DFT results

Task: estimate the DFT-HSE06 result for a neutral Pd vacancy in Rh2Pd (P-3m1) (27-atom cell).
Answer: average DOS within approximately ±0.4 eV of the Fermi level 1.059 states/eV per atom

Task: estimate the DFT-PBEsol result for Ti2TaNbO8 (Immm).
Answer: total magnetic moment per atom 0.1 μB/atom

Q: What does DFT-r2SCAN give for $\mathrm{Cs_{Ba}}$ (site 2 of 4) in monoclinic Ba$_{5}$CrN$_{5}$ (C2/m) (site fraction 1/20)?
A: The theoretical highest occupied to lowest unoccupied eigenvalue gap is 0.000 eV.

Task: estimate the MN12-L result for orthorhombic ordered BaTa$_{2.5}$Nb$_{1.5}$O$_{6}$ (Fmmm).
Answer: average DOS within approximately ±0.4 eV of the Fermi level 0.204 states/eV per atom

Q: What does DFT-HSE06 give for monoclinic ordered InP$_{0.6}$Sb$_{0.4}$ (100) (C2) (4.8 Å thick layer)?
A: The theoretical E$_{gap}$ is 0.0 eV.

Q: What does PET-MAD-S 1.6 (machine-learned potential) give for orthorhombic Ca$_{3}$TaN$_{3}$ (001) (Cmcm) (12.7 Å thick layer)?
A: The surface energy per unit area is 0.9 J m⁻².

Q: What does r2SCAN+SOC give for $\mathrm{Si_{Zn}}$ in ilmenite-type zinc metagermanate (R$\bar{3}$) (site fraction 1/8)?
A: The substitution energy E$_{sub}$ is 2.7 eV.

Task: estimate the optPBE-vdW result for hexagonal Ba$_{3}$In$_{3}$Ga$_{2}$ (P6$_{3}$/mmc).
Answer: average DOS within approximately ±0.4 eV of the Fermi level 0.555 states/eV per atom

Q: What does HSEsol give for trigonal Ga$_{3}$Al$_{2}$SbN$_{3}$As$_{3}$ (10$\bar{1}$0) (P31m) (5.1 Å thick layer)?
A: The theoretical E$_{g}$ (direct) is 1.021 eV.

Q: What does DFT-r2SCAN give for $\mathrm{Zn_{Fe}}$ in gamma-elemental iron (site fraction 1/27)?
A: The average DOS within approximately ±0.4 eV of the Fermi level is 0.822 states/eV per atom, the spin polarisation near the Fermi level is -67.21 %, the net spin magnetic moment per cell is 73.24 μB and the largest single-site spin moment (m$_{max}$) is 2.936 μB.

Q: What does DFT-PBEsol give for tetragonal LaPdAuSn$_{2}$ (100) (P4/nmm) (9.2 Å thick layer)?
A: The average DOS within approximately ±0.2 eV of the Fermi level is 0.589 states/eV per atom.

Q: What does optB88-vdW give for cubic SnCoGe (110) (F$\bar{4}$3m) (10.4 Å thick layer)?
A: The work function φ is 4.5 eV.

Task: estimate the DFT-HSE06 result for orthorhombic TiPtSi$_{2}$ (010) (Pmn2$_{1}$) (11.1 Å thick layer) (remark: doubtful: it includes the strain energy of another functional's geometry).
Answer: surface energy per unit area 1.7 J m⁻²

Task: estimate the DFT-HSE06 result for Ni substituting for Ag in α′-Ag3In (Pm-3m) (4.17% Ni) (remark: doubtful).
Answer: average DOS within approximately ±0.4 eV of the Fermi level 0.286 states/eV per atom

Task: estimate the PET-MAD-S 1.6 (machine-learned potential) result for tetragonal Rb$_{2}$TeBr$_{4}$I$_{2}$ (I4/m).
Answer: Hill-averaged shear modulus G$_{H}$ 5.11 GPa, Hill-averaged Young's modulus 13.32 GPa, elastic stiffness coefficient c$_{11}$ 19.12 GPa, elastic stiffness coefficient c$_{12}$ 5.26 GPa, elastic stiffness coefficient c$_{13}$ 8.39 GPa and elastic stiffness coefficient c$_{33}$ 20.10 GPa

Q: What does DFT-HSE06 give for neutral $\mathrm{V_{Al}}$ (next to 8 Al, 3 Nb and 1 W) in orthorhombic TiNb$_{2}$WAl$_{12}$ (Cmm2) (48-atom supercell)?
A: The average DOS within approximately ±0.4 eV of the Fermi level is 0.220 states/eV per atom.

Q: What does DD-RSH-CAM give for Tl substituting for Cd (site 2 of 4) in Cd4S3Te (Pm) (1 in 16)?
A: The theoretical highest occupied to lowest unoccupied eigenvalue gap is 0.643 eV, the net spin magnetic moment per cell is 1 μB and the largest single-site spin moment (m$_{max}$) is 0.216 μB.

Q: What does DFT-HSE06 give for Zr4OsRu3Fe4Sn4 (P-43m)?
A: The cell volume per atom is 16 Å³ per atom.

Task: estimate the DFT-r2SCAN result for $\mathrm{Br_{Te}}$ (site 2 of 5) in triclinic ordered W$_{0.25}$Mo$_{0.75}$Se$_{0.75}$Te$_{1.25}$ (P1) (site fraction 1/10).
Answer: theoretical max. energy gap near E$_{F}$ 0.448 eV and theoretical highest occupied to lowest unoccupied eigenvalue gap 0.000 eV

Task: estimate the r2SCAN+D3(BJ) result for $\mathrm{Cl_{I}}$ (site 3 of 3) in triclinic Ba$_{4}$PI$_{5}$ (P$\bar{1}$) (site fraction 1/15) (remark: doubtful: it includes the strain energy of another functional's geometry).
Answer: substitution energy E$_{sub}$ -0.9 eV

Q: What does r2SCAN+rVV10 give for the (110) surface of Cu5Al4 (I4/mmm) (22.2 Å film)?
A: The theoretical E$_{gap}$ is 0.0 eV.

Q: What does optB86b-vdW give for $\mathrm{Cd_{Al}}$ in tetragonal ordered CuGa$_{0.5}$Al$_{0.5}$Se$_{2}$ (I$\bar{4}$2m) (site fraction 1/5) (remark: doubtful: it includes the strain energy of another functional's geometry)?
A: The substitution energy E$_{sub}$ is 1.1 eV.

Q: What does DFT-r2SCAN give for the (001) surface of Fe2CoPt3 (P2/m) (13.0 Å film)?
A: The work function φ is 5.0 eV.

Q: What does DFT-PBEsol give for tetragonal ordered Cd$_{0.75}$Zn$_{0.25}$Se (I$\bar{4}$2m)?
A: The D$_{calc}$ is 5.637 g/cm³, the mean distance to the closest neighbouring atom is 2.516 Å, the lattice parameter along the a axis is 5.964 Å, the c lattice constant is 11.90 Å and the average distance between Se and its 4 nearest neighbours is 2.583 Å.

Task: estimate the TM result for monoclinic Ag$_{5}$Al$_{3}$ (100) (C2/m) (4.6 Å thick layer).
Answer: work function φ 4.3 eV

Task: estimate the DFT-HSE06 result for orthorhombic Ag$_{2}$SnSe$_{3}$ (010) (Fdd2) (19.2 Å thick layer).
Answer: theoretical E$_{g}$ (direct) 1.020 eV

Task: estimate the DFT-r2SCAN result for orthorhombic ordered Sn$_{0.5}$Ge$_{0.5}$N (Ima2).
Answer: E$_{form}$ 0.0 eV/atom

Task: estimate the DFT-r2SCAN result for rhombohedral AuSnBi (R3).
Answer: D$_{calc}$ 10.74 g/cm³, mean distance to the closest neighbouring atom 2.810 Å, lattice parameter along the a axis 6.902 Å, c lattice constant 17.70 Å and average distance between Bi and its 4 nearest neighbours 2.942 Å

Task: estimate the DFT-r2SCAN result for $\mathrm{W_{Ru}}$ in hexagonal Ba$_{3}$ZrRu$_{2}$O$_{9}$ (P6$_{3}$/mmc) (site fraction 1/4).
Answer: average DOS within approximately ±0.4 eV of the Fermi level 0.343 states/eV per atom

Q: What does DFT-r2SCAN give for neutral $\mathrm{Bi_{Ca}}$ (site 1 of 2) in rhombohedral Ca$_{2}$SnBiO$_{6}$ (R3) (pure-element reservoirs, 30-atom supercell)?
A: The E$_{f}$ is 3.8 eV.

Q: What does MACE-MPA-0 (machine-learned potential) give for Hf substituting for Ti (6-fold site) in Ti3Ni4Si4 (C2/m) (1 in 9)?
A: The substitution energy E$_{sub}$ is -0.5 eV.

Task: estimate the MACE-MPA-0 (machine-learned potential) result for monoclinic Fe$_{2}$Ni$_{3}$ (C2/m).
Answer: cell volume per atom 11 Å³ per atom